Calculated properties

orthorhombic SiH2ClI in Pna2_1, No. 33 | DFT-LDA | calculated energy band gap: 4.06 eV
thiourea (CH4N2S) in Pnma, +1.2% uniaxial strain along [001] | r2SCAN+D3(BJ) | conduction-band effective mass: 1.43 m0
tetragonal In2Pd in I4/mcm, No. 140 | DFT (PBEsol) | lowest zone-center optical phonon frequency (negative if imaginary): 78.32 1/cm
ZrPd2In in Fm-3m | DFT (r2SCAN) | K0: 153 GPa
trigonal PoBiBr in P3m1, No. 156, +3% [11-20] uniaxial strain | r2SCAN+rVV10 | conduction-band effective mass: 0.14 m0
CaAuGa3 in I4mm | vdW-DF3-opt2 | formation energy from the elements: -0.52 eV atom⁻¹
cubic SiTe2 in Pa-3, No. 205, +1.6% [111] uniaxial strain | DFT (PBEsol) | atomic volume: 25.4 Å³/atom
Ti2Ni7 in Fmmm | PET-OMat-S (machine-learned potential) | lowest zone-center optical phonon frequency (negative if imaginary): -61.99 1/cm